Computed values

crystal, space group, system, method, average outward displacement of the defect's nearest neighbors [Å], largest host-atom relaxation distance [Å]
siderite (iron carbonate), -, "neutral carbon vacancy defect (Vac_C), 30-atom supercell", GGA-PBEsol, 0.307, 0.316
monoclinic As4 In5 P1, Cm, "neutral indium vacancy defect (Vac_In) (site 4 of 5), 30-atom supercell", r²SCAN, -0.218, 0.242